[r²SCAN] B1 P1 S4 (No. 82), Ge substitutional on B (GeB), 1 in every 5 substituted: total spin moment per cell = 0.999 Bohr magnetons, largest atomic spin magnetic moment = 0.184 Bohr magnetons
[PW91] Au1 Cu1 Li1 (No. 74): average DOS within approximately ±0.4 eV of the Fermi level = 0.301 states/eV per atom
[r²SCAN] Ge1 Sb2 Se1 Te3 (No. 160), free-standing 2D crystal, 2-layer (remark: doubtful): valence band maximum below the vacuum level = 4.79 eV
[GGA-PBE] NiAs-type CrSb (P63/mmc), (10-10) surface, 13.7 Å film: magnetization M = 1.42 Bohr magnetons per atom